First-principles data

Crystal, Symmetry, Method, Result
CePuPBr2, P3m1, r²SCAN+rVV10, CIELAB lightness L* 50; a* (CIELAB colour) 1; b* value -7; chroma C* 7
AsFe₂, "P4/nmm, No. 129", DFT-r2SCAN, chroma C* 7